Calculated properties

[LDA] ruthenium aluminide (space group P4/mmm): near-Fermi-level density of states (DOS, window half-width ≈ 0.2 eV) = 0.758 states/eV per atom, average vF = 5.741 10⁵ m/s, unscreened plasma energy averaged over polarisation directions = 7.981 eV, intraband plasma energy for polarisation parallel to the basal plane = 7.957 eV, unscreened plasma frequency along c = 8.029 eV, bulk resistivity × MFP, directional mean = 5.516 10⁻¹⁶ Ω m²
[LDA] Sc3Pd2Ni (space group P4/mmm): near-Fermi-level density of states (DOS, window half-width ≈ 0.2 eV) = 0.656 states/eV per atom
[HSE06] Y4AgZn (space group P4/mmm): near-Fermi-level density of states (DOS, window half-width ≈ 0.2 eV) = 0.705 states/eV per atom
[LDA] MgTiCuZn (space group F-43m), external pressure of 5 GPa: near-Fermi-level density of states (DOS, window half-width ≈ 0.2 eV) = 0.506 states/eV per atom, average vF = 4.258 10⁵ m/s
[AM05+SOC] ZrNiCu (space group I4mm), in the TiNiCu lattice: near-Fermi-level density of states (DOS, window half-width ≈ 0.2 eV) = 0.485 states/eV per atom
[r2SCAN] Ga2AlPSb2 (space group P3m1), under biaxial strain of -2% in the (10-10) plane: near-Fermi-level density of states (DOS, window half-width ≈ 0.2 eV) = 0.025 states/eV per atom, E_strained − E_unstrained = 8.720 meV/atom, half-trace of the in-plane stress tensor (compression negative) = -2.735 GPa
[r2SCAN+rVV10] Sr2N2Cl (space group C2/c), under biaxial strain of -2% in the (001) plane: near-Fermi-level density of states (DOS, window half-width ≈ 0.2 eV) = 0.419 states/eV per atom, E_strained − E_unstrained = 5.042 meV/atom, half-trace of the in-plane stress tensor (compression negative) = -2.189 GPa
[r2SCAN+SOC] MgYCu3Ag (space group R3m): near-Fermi-level density of states (DOS, window half-width ≈ 0.2 eV) = 0.434 states/eV per atom
[TM] V5In (space group Cmmm): near-Fermi-level density of states (DOS, window half-width ≈ 0.2 eV) = 0.801 states/eV per atom
[mBEEF] Hf2CSi (space group P6_3/mmc): near-Fermi-level density of states (DOS, window half-width ≈ 0.2 eV) = 0.300 states/eV per atom
[optB88-vdW] TiWRu4Al2 (space group P4/mmm): near-Fermi-level density of states (DOS, window half-width ≈ 0.2 eV) = 0.091 states/eV per atom
[HSE06] Mo2Si3C5 (space group R3m), -1.5% [0001] uniaxial strain: near-Fermi-level density of states (DOS, window half-width ≈ 0.2 eV) = 0.215 states/eV per atom, E_strained − E_unstrained = 3.445 meV/atom, uniaxial tensile stress (negative in compression) = -6.726 GPa